Calculated properties

compound & space group & expt. & functional & remark & bulk modulus B0 [GPa] \\
\hline
Y₅LuN₆ & C2/m & - & DFT (PBEsol) & - & 173 \\
Ta₅Mo & Cmmm & - & EAM (force field) & - & 202 \\
MgCdInBi & Pmmm & - & MACE-MPA-0 (machine-learned potential) & doubtful: it relaxed to a cell whose proportions differ from the given one's by over 8% & 43 \\
Ta₃Nb₅AlGaGe₂ & P1 & - & PET-MAD-S 1.6 (machine-learned potential) & - & 169 \\
Ru2CuZn & P4mm & - & DFT (PBEsol) & - & 211 \\
MgSiPAs & I2₁2₁2₁ & - & DFT (PBEsol) & - & 68 \\
NaYRuH₆ & F4̄3m & - & N12 & - & 71 \\
HfRhBi & F4̄3m & - & r2SCAN meta-GGA & - & 140 \\
TaNb₃Pt & Cmmm & - & PET-MAD-S 1.6 (machine-learned potential) & - & 154 \\
Cs₂AgTaSe₄ & Fddd & - & DFT (PBEsol) & - & 16 \\
BaO4 & C2/c & - & MACE-MPA-0 (machine-learned potential) & - & 51 \\
Ti₃TaSn₂ & P3̄m1 & - & DFT (PBEsol) & - & 138 \\
Li₃SbSe₂S₂ & Fmm2 & - & PET-OMat-S+D3(BJ) (machine-learned potential) & - & 32 \\
Ga₂B₂N₂SbAs & Cm & - & PET-OMat-S (machine-learned potential) & - & 111 \\
HfZrMoZn & P4mm & - & DFT (PBEsol) & - & 132 \\
Sc₂HfLi & P4/mmm & - & MACE-MPA-0 (machine-learned potential) & - & 40 \\
YZrCu2 & Amm2 & - & PET-MAD-S 1.6 (machine-learned potential) & - & 79 \\
SrCa₃N₂Br₂ & Pm & - & DFT (PBEsol) & - & 57 \\
Sc₂ZrIn & Pmm2 & - & DFT (PBEsol) & - & 76 \\
AlRh₂NiC & P4/mmm & - & MACE-MPA-0 (machine-learned potential) & - & 211 \\
CsKSe & F4̄3m & - & PET-OMat-S+D3(BJ) (machine-learned potential) & - & 15 \\
BaCa₂I₂Br₄ & C2 & - & PET-MAD-S 1.6 (machine-learned potential) & - & 21 \\
In₂Br₅Cl & P1 & - & rVV10 & - & 17 \\
Ge₄I₅Br₃ & Cm & - & rVV10 & - & 19 \\
Sr₄SnSi₂GeO₁₂ & P1 & - & DFT (PBEsol) & - & 64 \\
Ta₂GeSi₃ & P4mm & - & DFT (PBEsol) & - & 185 \\
MoCoSi & P6̄2m & - & MACE-MPA-0 (machine-learned potential) & - & 262 \\
Mg₂GeO₄ (magnesium orthogermanate) & I4̄2d & Mg2GeO4 (phase not stated): bulk modulus = 179 GPa & DFT (PBEsol) & - & 68 \\
CaPt₃P & I4mm & - & MACE-MPA-0 (machine-learned potential) & - & 133 \\
Al8Ga & I4/mmm & - & DFT (PBEsol) & - & 78 \\
SrIrZn & P-6m2 & - & DFT (PBEsol) & - & 74 \\
GeSi₇ & R3 & - & r2SCAN meta-GGA & - & 89 \\